DFT (r2SCAN) gives one Cl atom captured by the Ti monovacancy in NTi2 (P42/mnm, tetragonal) (Cl coordination: 5 Ti + 4 N) a minimum Cl-Ti distance of 2.37 angstrom, a minimum Cl-N distance of 2.50 angstrom and an off-center displacement of Cl from the vacancy at the nearest ideal Ti site of 1.35 angstrom.